Calculated properties

Formula; Case; Theory; Remark; ²⁷Al Fermi contact coupling A_iso [MHz]; ²⁷Al dipolar hyperfine coupling b (A_∥ = a_iso + 2b) [MHz]
wurtzite AlN; pair made of scandium on the aluminum site and an aluminum monovacancy (Sc_{Al}–V_{Al}), charge -2, spin 1/2, about C1 symmetry, nucleus: Al with 4 N at 1.87 to 1.90 Å, 1.87 Å from the atom with the most spin, the lower in isotropic coupling's size of 2 such; PBEsol on HSE06 geometries; the isotropic part lacks core polarization; -22.0; 0.74